{"formula": "NbN (niobium nitride)", "sg": "P-6m2", "case": "bismuth diffusion by exchange with a vacancy, on Nb's site, paired with a vacancy of Nb", "xc": "optB86b-vdW on r2SCAN geometries", "remark": "not checked against measurements", "Eb(solute–vacancy), with Eb > 0 for attraction [eV]": 0.62}